Formula	Symmetry	Theory	Volumetric mass density [g cm⁻³]	Energy relative to the most stable decomposition products [meV/atom]	Cohesive energy (E_coh) [eV per atom]
AlVO4	Cmcm	r2SCAN	3.65	21	6.11